Computed values

Ba6Pt2Se (barium platinum selenide) (R3, No. 146) was studied in r2SCAN, where its DOS at EF equals 0.75 per eV per atom. Zr2PTe (R3m) was studied in r2SCAN, where its L* (CIELAB colour) equals 69, its CIE a* equals 3, its b* coordinate in CIELAB colour space equals 4 and its C* equals 5. Within r2SCAN, Sc4Sb3 (scandium antimonide) (I-43d, No. 220) is found to have a DOS at EF of 0.34 per eV per atom. Within r2SCAN, intermetallic Ta4NbMn5 (P4/mmm, No. 123) is found to have a minimum niobium–manganese bond distance d_min of 2.64 Å and a minimum tantalum–manganese bond distance d_min of 2.64 Å. Within HSE06, Na6TlF12 (sodium thallium fluoride) (R-3, No. 148) is found to have a computed min. direct gap of 2.77 eV and a computed band gap in the presence of spin-orbit coupling of 2.72 eV. Within r2SCAN, intermetallic ThNiCd (Cmcm, No. 63) is found to have an average volume per atom of 22 Å^3/atom. Within r2SCAN, Y3Rh4Ge13 (yttrium rhodium germanide) (Pm-3n, No. 223) is found to have an orbital-resolved DOS at EF for Y 4d (eV⁻¹ per Y atom) of 0.27, an orbital-resolved DOS at EF for Rh 4d (eV⁻¹ per Rh atom) of 0.19, an orbital-resolved DOS at EF for Ge 4s (eV⁻¹ per Ge atom) of 0.039 and an orbital-resolved DOS at EF for Ge 4p (eV⁻¹ per Ge atom) of 0.24. Ti2Mn2Rh2GeSi (P-4m2) was studied in r2SCAN, where its Ti 3d electron count per atom (filled states) equals 2.9, its DOS-weighted average of E − E_VBM over occupied Ti 3d states equals -2.76 eV, its Mn 3d electron count per atom (filled states) equals 6.1, its DOS-weighted average of E − E_VBM over occupied Mn 3d states equals -1.45 eV, its Rh 4d electron count per atom (filled states) equals 8.3 and its DOS-weighted average of E − E_VBM over occupied Rh 4d states equals -3.99 eV. Within r2SCAN+U, TlCoGaF6 (C2) is found to have an enthalpy of formation of -2.5 eV/atom. Within r2SCAN, intermetallic In6Ga2Sn (C2/m, No. 12) is found to have a width of the energy range where the principal components of Re ε differ in sign of 0.00 eV and an average interband dielectric loss factor ε″ over the 800–2500 nm band of 90. Hg3Te2Se (Imm2, No. 44) was studied in HSE06, where its computed band gap in the presence of spin-orbit coupling equals 0.00 eV. Within r2SCAN, BiInNbO6 (bismuth indium niobium oxide) (P4_2nm, No. 102) is found to have a main component Vzz of the EFG tensor at Bi of -13.1 ×10²¹ V/m², an EFG asymmetry parameter η at the Bi site of 0.87, a magnitude of e²qQ/h at the Bi site of 134 MHz, a highest-frequency Bi NQR line of 20.9 MHz, a main component Vzz of the EFG tensor at In of 7.09 ×10²¹ V/m² and an EFG asymmetry parameter η at the In site of 0.28. Within r2SCAN, LaRbP4O12 (P2_1, No. 4) is found to have an average volume per atom of 14 Å^3/atom. TmPdZn (Pnma) was studied in r2SCAN, where its orbital-resolved DOS at EF for Tm 5d (eV⁻¹ per Tm atom) equals 0.63, its orbital-resolved DOS at EF for Pd 4d (eV⁻¹ per Pd atom) equals 0.11 and its orbital-resolved DOS at EF for Zn 3d (eV⁻¹ per Zn atom) equals 0.006. Au3Sn2 (P-3m1) was studied in r2SCAN, where its volume-normalized absorption cross section of a small nanosphere in water (400–700 nm) equals 11 μm²/μm³ and its volume-normalized absorption cross section of a small nanosphere in water (700–1350 nm) equals 2.8 μm²/μm³. Within r2SCAN, La2ScIr4Sb3 (lanthanum scandium iridium antimonide) (P-4m2, No. 115) is found to have a volume-normalized absorption cross section of a small nanosphere in water (400–700 nm) of 11 μm²/μm³ and a volume-normalized absorption cross section of a small nanosphere in water (700–1350 nm) of 5.9 μm²/μm³.